Simulation summary

- α-Al2O3 (R-3c), La on Al's site next to La on Al's site, charge -1, spin 1/2, about C1 symmetry, nucleus: Al with 6 O at 1.81 to 1.99 Å, 3.86 Å from the atom with the most spin: DFT-HSE06 (remark: the isotropic part lacks core polarization) ²⁷Al principal hyperfine constant A_ii (smallest in magnitude) 52.9 MHz, aluminum-27 A-tensor principal value ranked second by magnitude 53.0 MHz, largest-magnitude principal component of A(²⁷Al) 57.7 MHz
- w-AlN, Sb atom occupying a N lattice site (SbN), charge +1, spin 1/2, about C3v symmetry, nucleus: Al with 4 N at 1.87 to 2.12 Å, 1 Sb at 2.55 Å and 3 Al at 2.61 Å, 2.55 Å from the atom with the most spin: DFT-HSE06 (remark: the isotropic part lacks core polarization) ²⁷Al principal hyperfine constant A_ii (smallest in magnitude) -10.4 MHz, aluminum-27 A-tensor principal value ranked second by magnitude -36.6 MHz, largest-magnitude principal component of A(²⁷Al) -36.6 MHz